Calculated properties

- NbPd2Al (space group P63/mmc): DFT (LDA) DOS near EF (about ±0.4 eV) 0.622 states/eV per atom
- orthorhombic NiCo₂Zr₂ (space group Immm): BLYP DOS near EF (about ±0.4 eV) 1.153 states/eV per atom
- rhombohedral ZnPdO₂ (space group R3̄m): DFT (r2SCAN) DOS near EF (about ±0.4 eV) 0.612 states/eV per atom
- tetragonal YCaSeS (space group P4/mmm), 1/1 SL: hybrid DFT (HSE06) DOS near EF (about ±0.4 eV) 0.261 states/eV per atom
- rhombohedral Au₈PtBa₃ (space group R3̄m): MS1 DOS near EF (about ±0.4 eV) 0.449 states/eV per atom
- Pd6SnPb (space group R-3m), 2 + 2 superlattice: DFT (PBEsol) (remark: doubtful: the k-mesh, or the interpolation on it, may be too coarse) DOS near EF (about ±0.4 eV) 0.449 states/eV per atom
- TaTi (space group P-3m1), 2 + 2 superlattice: revTPSS DOS near EF (about ±0.4 eV) 1.386 states/eV per atom
- orthorhombic CdZnLa₂Si₂ (space group Imm2), 1/1 SL: DFT (r2SCAN) DOS near EF (about ±0.4 eV) 0.577 states/eV per atom
- monoclinic Ti₆TeS (space group C2/m), 2/2 SL: r2SCAN+SOC DOS near EF (about ±0.4 eV) 0.820 states/eV per atom
- tetragonal Pd₂Zr₂Hf₂AgMg (space group P4mm), 1/1 SL: DFT (LDA) DOS near EF (about ±0.4 eV) 0.550 states/eV per atom
- rhombohedral CrW₄ (space group R3̄m): DFT (LDA) DOS near EF (about ±0.4 eV) 0.614 states/eV per atom
- orthorhombic Sn₂In₄AgLiSr₂ (space group Aem2), 2/2 SL: hybrid DFT (HSE06) DOS near EF (about ±0.4 eV) 0.192 states/eV per atom